First-principles data

- Fe-Ga-Al compound Fe3GaAl2 (P4/mmm): WC largest spin moment on one atom 0.772 μB
- chromium tungsten germanide Cr3W3Ge2 (R32), with the lattice vectors of V3Cr3Ge2: DFT-HSE06 density of states within about 0.2 eV of the Fermi level 0.402 states/eV per atom
- Fe3Co3Ni (I4mm): DFT-PBEsol calculated band gap 0.00 eV
- Mo-Co-Pt compound MoCo5Pt6 (Immm): DFT-r2SCAN (remark: doubtful) net moment 0.85 μB per atom